Computed values

According to r²SCAN+rVV10, Pd(111) on a NaF(001) (rock salt type) substrate has an interfacial distance of 2.72 Å.

According to r²SCAN+rVV10 with HSE06 band edges, P6/mmm YCu<sub>5</sub>(10-10)/Fd-3m Ge(100) (remark: this method failed a lab check: a barrier's change between two metals on one substrate) has an n-type barrier height of 0.62 eV and a p-type barrier height of 0.05 eV.